[PBEsol on HSE06 geometries] MgO, Li-Na pair (Li_Mg–Na_Mg), charge 0, spin 1, about C2v symmetry, nucleus: Mg with 6 O at 2.03 to 2.13 Å, 2.03 Å from the atom with the most spin, mean of 2 alike (remark: HSE06, which gave the structure, may spread the hole too far): ²⁵Mg quadrupolar coupling constant CQ = -4.47 MHz, net spin within the atom's Voronoi cell = -0.002 electrons